Calculated properties

r2SCAN+rVV10//rev-vdW-DF2 gives C2H5(ads) on Ru(10-11) (remark: the same calculation in rev-vdW-DF2 missed its lab check) a ΔEf [CH4(g)/H2(g) reference] of 0.47 eV. DFT (LDA) predicts that polar orthorhombic (Pca21) ZrO2 (film orientation (111), biaxial strain -3%, switching mode uniform, path with polar and spacer layers exchanged) (remark: the same calculation in r2SCAN+rVV10 missed its lab check; real films switch at far lower fields) has a forward-switching intrinsic Ec, from the steepest gradient of the energy–polarization path of 11.2 MV/cm and a homogeneous-switching coercive field from the path's steepest slope, backward of 11.1 MV/cm. RPBE on r2SCAN geometries gives Mg on Ta's site in amorphous Cu50Ta50 (mean over sites) (remark: the same calculation in r2SCAN missed its lab check; a learned potential made the glass; only 1 site gave a value; sites were chosen for an easy hop of the host's atom) a vacancy-hop activation energy relative to Ta self-diffusion (migration barrier difference minus binding energy) of -1.23 eV. rev-vdW-DF2//r2SCAN+rVV10 gives aniline adsorbed on α-quartz SiO2(0001) with 9.7 geminal silanols per nm² (adsorbed as the whole molecule, 0.70 per square nanometre) (remark: the same calculation in r2SCAN+rVV10 missed its lab check) an adsorption energy E_ads (negative = exothermic) of -0.63 eV. transition-state theory on r2SCAN+rVV10 gives the reaction [C5H7O2]* + Ru(EtCp)2 → EtCp* + [C5H7O2]Ru(EtCp)* (Ru(EtCp)2 = bis(ethylcyclopentadienyl)ruthenium) at a full inhibitor layer of acetylacetone (enol) (bound by Hacac + OH* → C5H7O2* + H2O; 3.6 per nm²), less one molecule per cell, on amorphous Al2O3 with 7.2 OH/nm² (1.11 nm² supercell, gas pressure 10 Pa) (remark: not checked against measurements; from a constrained structure, not a true saddle; one patch of a glass that a learned potential made; the slab has a lower form; with estimated vibrations) a log10 of the prefactor of the reaction from the adsorbed state in s⁻¹ at 250 °C of 11.9 and a log k (base 10, k in s⁻¹) for the surface reaction from the adsorbed state at 250 °C of -46.5. hybrid DFT (HSE06) gives an O self-interstitial (O(i)) in IGZO (InGaZnO4) [P2/m, no. 10] (Ga and Zn ordered in rows, charge -1, spin 1/2, about Cs symmetry, nucleus: Ga with 5 O at 1.90 to 1.94 Å, 1.92 Å from the atom with the most spin) (remark: this charge is never the stable one; the state is in doubt) a ⁶⁹Ga quadrupole coupling constant of 15.8 MHz, a η_EFG of 0.87, a Voronoi atomic spin population ρ of -0.003 electrons, a local s-channel spin population (PAW-sphere projection) of -0.003 electrons, a net p-electron spin within the atom's projector augmented-wave sphere of -0.003 electrons and a d contribution to the site's PAW-sphere spin magnetisation of 0.001 electrons. PBEsol with a finer k-mesh on r2SCAN+rVV10 geometries gives a wurtzite AlN(0001) film sandwiched between two W(110) electrodes under short-circuit boundary conditions (8 cation planes thick, bcc W strained to fit the film, abrupt single-domain model, polarized from bottom to top, with one N moved from the film's outermost layer into the electrode at the top interface, one per 42 Å², neutral cell) (remark: not checked against measurements) an energy change on moving that nitrogen atom into the electrode of 2.74 eV. DFT (r2SCAN) gives a Ga atom (neighbours O at 1.89, 1.89, 1.98 and 2.09 Å; H at 1.60 Å; nearest metal Ga at 2.85 Å; 1.6 Å from the defect) at an O vacancy holding one H (charge -1; as H on metal; the missing O was bonded to 3 Ga; nearest metals Ga at 1.7 Å, Ga at 1.8 Å, Ga at 2.5 Å, Ga at 3.0 Å and Ga at 3.7 Å) in Ga2O3 (amorphous) (remark: not checked against measurements; a learned potential made the glass; metals trap two of the electrons, and in HSE06 such forms are almost never as stable as charge +1; without the cell's charged background, about 0.2 eV higher per unit of positive charge; with the core hole its sign may differ) a ΔEB(Ga 1s, initial state) with respect to the pristine-film Ga average of 0.02 eV and a Ga 1s BE shift (initial state only, same atom, defective minus pristine) of -0.18 eV. rev-vdW-DF2 predicts that the band of the bend of CH bonded to two C (mixed with the skeletal bend at C bonded to two C and N; the 8th highest in wavenumber of 8 such; one mode per cell) at the reacting site after the step aniline → NHPh* + H* (aniline dissociates at a bond to H) on adsorbate-free Cu(111) (0.9 nm² per periodic cell) (remark: such values missed their lab check in r2SCAN+rVV10; the product may have lower forms) has a harmonic vibrational frequency of 725 cm⁻¹. DFT (r2SCAN) predicts that diffusion of the interstitial H along the Σ3 (112)[1-10] symmetric tilt grain boundary in CsCl-type NiAl (remark: not checked against measurements) has an E_segr vs the same defect in bulk NiAl (<0 = bound) of -0.36 eV. ωB97M-V//r2SCAN+rVV10 predicts that atomic O adsorbed on aminated monoclinic HfO2(001), with 3.8 bridging NH2 and 3.8 bridging OH per nm² (at an adsorbate coverage of 0.95 per square nanometre) (remark: not checked against measurements; the surface is metastable, as it has a lower form; at best metastable, as a reacted form is lower in r2SCAN+rVV10; a bond of the surface opens) has an adsorption energy E_ads (negative = exothermic) of -3.01 eV and an adsorption energy referenced to half a gas-phase O2 molecule of -0.33 eV. RPBE//rev-vdW-DF2 predicts that the reaction Ti(CH3)Cl3(g) + 5/2 [AlCl3]2(g) + 15/2 H2(g) → Al3Ti(s) + Al(CH3)Cl2(g) + AlCl(g) + 15 HCl(g) (remark: this method missed its lab check, putting depositions too far uphill) has a reaction energy (electronic) of 16.91 eV, a Gibbs reaction energy at 200 °C, all gases at 1 bar each of 12.52 eV, a Gibbs reaction energy at 300 °C, all gases at 1 bar each of 11.62 eV and a Gibbs reaction energy at 400 °C, all gases at 1 bar each of 10.74 eV. DFT (r2SCAN) predicts that an Au–O defect pair (Au(Si)–O(i)) in diamond cubic silicon (charge +1, Cs symmetry, local vibrational mode: the highest of 2, an asymmetric Si-O-Si stretch) has a Δω_harm (¹⁶O → ¹⁸O at the defect O) of -48.8 cm⁻¹. RPBE//r2SCAN+rVV10 gives the reaction Cl(g) → Cl(surface) on monolayer MoS2 with 8.6 Cl per nm² adsorbed (1.40 nm² slab cell) (remark: not checked against measurements; a rebuilt layer, which a real surface needn't reach) a mean ΔE_rxn from zero up to this coverage of -0.93 eV. DFT (r2SCAN) gives an In atom (bonded to 6 O; 3.67 Å from the defect) at an O vacancy holding one H (charge +1; as H on metal; the missing O was bonded to 3 In and 1 Zn; nearest metals In at 2.1 Å, In at 2.3 Å, Zn at 2.4 Å, In at 2.7 Å and Zn at 3.1 Å) in amorphous In-Ga-Zn-O (In:Ga:Zn = 4:2:3) (remark: such values missed their lab check, which had only other elements; a learned potential made the glass) an indium-115 quadrupolar coupling C_Q of -117 MHz and a quadrupolar asymmetry of 0.17. transition-state theory on rev-vdW-DF2//r2SCAN+rVV10 predicts that MoCl5 adsorbed on a full inhibitor layer of hexanethiol (bound by HexSH → C6H13S* + ½ H2; 5.6 per nm²), less one molecule per cell, on bare TiN(100) (1.78 nm² cell) (remark: not checked against measurements; the adsorbed precursor is ionized, so this holds only at about one per cell; with estimated vibrations) has an Arrhenius E_des for intact molecular desorption at 400 °C of 0.79 eV, a log10 of the rate coefficient for molecular desorption in s⁻¹ at 250 °C of 9.2, a log10 of the rate coefficient for molecular desorption in s⁻¹ at 400 °C of 10.9 and a log10 of the rate coefficient for molecular desorption in s⁻¹ at 550 °C of 12.0.